{"compound": "In1 Sb1", "method": "GGA-PBEsol", "longitudinal speed of sound in a polycrystal [km/s]": 3.511, "transverse speed of sound in a polycrystal [km/s]": 1.900, "elastic Debye temperature [K]": 193.6, "measured": "longitudinal speed of sound = 3.59 km/s (293 K), transverse speed of sound = 1.91 km/s (293 K), Debye temperature = 203 K (zincblende, 300 K)"}
{"compound": "KRbLi2ZrTe4", "space_group": "P2", "method": "GGA-PBEsol", "longitudinal speed of sound in a polycrystal [km/s]": 2.441, "transverse speed of sound in a polycrystal [km/s]": 1.353, "elastic Debye temperature [K]": 138.7}
{"compound": "In3 Mg1 O1", "space_group": "No. 221", "method": "MACE-MPA-0 (machine-learned potential)", "longitudinal speed of sound in a polycrystal [km/s]": 2.424, "transverse speed of sound in a polycrystal [km/s]": 1.304, "elastic Debye temperature [K]": 158.8}
{"compound": "ZrPt2Ge3", "space_group": "Pm", "method": "GGA-PBEsol", "longitudinal speed of sound in a polycrystal [km/s]": 3.684, "transverse speed of sound in a polycrystal [km/s]": 1.417, "elastic Debye temperature [K]": 179.8}
{"compound": "VRhSn", "space_group": "F-43m", "method": "PET-OMAD-S (machine-learned potential)", "longitudinal speed of sound in a polycrystal [km/s]": 5.082, "transverse speed of sound in a polycrystal [km/s]": 2.376, "elastic Debye temperature [K]": 304.8}
{"compound": "VW2CN2", "space_group": "Amm2", "method": "GGA-PBEsol", "longitudinal speed of sound in a polycrystal [km/s]": 7.365, "transverse speed of sound in a polycrystal [km/s]": 4.358, "elastic Debye temperature [K]": 675.8}
{"compound": "Al1 Au1 Hf1", "space_group": "No. 216", "method": "PET-OMAD-S (machine-learned potential)", "longitudinal speed of sound in a polycrystal [km/s]": 4.470, "transverse speed of sound in a polycrystal [km/s]": 2.403, "elastic Debye temperature [K]": 293.9}
{"compound": "Al3 As1 Sb2", "space_group": "No. 44", "method": "GGA-PBEsol", "longitudinal speed of sound in a polycrystal [km/s]": 4.973, "transverse speed of sound in a polycrystal [km/s]": 2.781, "elastic Debye temperature [K]": 307.0}
{"compound": "Ga2 S1 Se1 Te2 Zn1", "space_group": "No. 1", "method": "GGA-PBEsol", "longitudinal speed of sound in a polycrystal [km/s]": 3.656, "transverse speed of sound in a polycrystal [km/s]": 2.116, "elastic Debye temperature [K]": 236.7}
{"compound": "K1 Mg4 Sr1", "space_group": "No. 216", "method": "PET-OMAD-S (machine-learned potential)", "longitudinal speed of sound in a polycrystal [km/s]": 4.575, "transverse speed of sound in a polycrystal [km/s]": 2.768, "elastic Debye temperature [K]": 288.4}
{"compound": "Co1 Mo3", "space_group": "No. 71", "method": "HSE", "longitudinal speed of sound in a polycrystal [km/s]": 6.370, "transverse speed of sound in a polycrystal [km/s]": 3.395, "elastic Debye temperature [K]": 461.4}
{"compound": "Al3 Ge1 Ni4", "space_group": "No. 229", "method": "GGA-PBEsol", "longitudinal speed of sound in a polycrystal [km/s]": 6.211, "transverse speed of sound in a polycrystal [km/s]": 3.110, "elastic Debye temperature [K]": 456.5}
{"compound": "Al1 Pt7", "space_group": "No. 225", "method": "optB86b-vdW", "longitudinal speed of sound in a polycrystal [km/s]": 4.254, "transverse speed of sound in a polycrystal [km/s]": 1.904, "elastic Debye temperature [K]": 258.3}
{"compound": "Hf3 Ta5 V4", "space_group": "No. 107", "method": "GGA-PBEsol", "longitudinal speed of sound in a polycrystal [km/s]": 4.144, "transverse speed of sound in a polycrystal [km/s]": 1.917, "elastic Debye temperature [K]": 249.6}
{"compound": "B3As2N", "space_group": "Cmc21", "method": "GGA-PBEsol", "longitudinal speed of sound in a polycrystal [km/s]": 8.959, "transverse speed of sound in a polycrystal [km/s]": 5.732, "elastic Debye temperature [K]": 854.2}
{"compound": "Al1 Ni4 Y1", "space_group": "No. 65", "method": "GGA-PBEsol", "longitudinal speed of sound in a polycrystal [km/s]": 5.966, "transverse speed of sound in a polycrystal [km/s]": 3.233, "elastic Debye temperature [K]": 449.6, "measured": "Al1 Ni4 Y1 (Haucke compound, P6/mmm): Debye temperature = 449.4 K (polycrystal, calorimetric, low-temperature calorimetry)"}
{"compound": "C4 Ca3 Fe4 La1", "space_group": "No. 107", "method": "GGA-PBEsol", "longitudinal speed of sound in a polycrystal [km/s]": 5.056, "transverse speed of sound in a polycrystal [km/s]": 3.008, "elastic Debye temperature [K]": 394.7}
{"compound": "ordered Al0.5Ga0.5P0.5Sb0.5", "space_group": "No. 9", "method": "PET-OMAD-S+D3(BJ) (machine-learned potential)", "longitudinal speed of sound in a polycrystal [km/s]": 5.124, "transverse speed of sound in a polycrystal [km/s]": 2.844, "elastic Debye temperature [K]": 330.1}
{"compound": "K4AuCl3", "space_group": "Pm-3m", "method": "BEEF-vdW", "longitudinal speed of sound in a polycrystal [km/s]": 3.077, "transverse speed of sound in a polycrystal [km/s]": 1.733, "elastic Debye temperature [K]": 174.5}
{"compound": "Al3InP3Sb", "space_group": "Pmm2", "method": "GGA-PBEsol", "longitudinal speed of sound in a polycrystal [km/s]": 5.796, "transverse speed of sound in a polycrystal [km/s]": 3.204, "elastic Debye temperature [K]": 370.4}
{"compound": "Mo1 Nb2 Ta1 W2", "space_group": "No. 65", "method": "GGA-PBEsol", "longitudinal speed of sound in a polycrystal [km/s]": 5.095, "transverse speed of sound in a polycrystal [km/s]": 2.488, "elastic Debye temperature [K]": 327.6}
{"compound": "Cu1 Pt6 Sb1", "space_group": "No. 225", "method": "GGA-PBEsol", "longitudinal speed of sound in a polycrystal [km/s]": 4.191, "transverse speed of sound in a polycrystal [km/s]": 1.859, "elastic Debye temperature [K]": 251.8}
{"compound": "Ag1 Ca1 Ga1 Zn1", "space_group": "No. 216", "method": "PET-OMAD-S (machine-learned potential)", "longitudinal speed of sound in a polycrystal [km/s]": 3.204, "transverse speed of sound in a polycrystal [km/s]": 0.902, "elastic Debye temperature [K]": 115.4}
{"compound": "ordered BaAl1.5Ga0.5O4", "space_group": "No. 1", "method": "HSE", "longitudinal speed of sound in a polycrystal [km/s]": 5.667, "transverse speed of sound in a polycrystal [km/s]": 3.048, "elastic Debye temperature [K]": 409.8}